- HfPtS$_{3}$Te (P3m1, No. 156): r2SCAN+rVV10 density 7.215 g/cm³, mean distance to the nearest neighbour 2.530 Å, lattice constant a 3.696 Å, lattice constant c 11.62 Å, mean distance from the Hf site to its 6 nearest neighbours 2.554 Å
- Rh-Ni-Ag compound Rh$_{4}$NiAg$_{5}$ (P3m1, No. 156): r2SCAN meta-GGA density 11.05 g/cm³, mean distance to the nearest neighbour 2.675 Å, lattice constant a 2.753 Å, lattice constant c 23.11 Å, mean distance from the Ag site to its 12 nearest neighbours 2.818 Å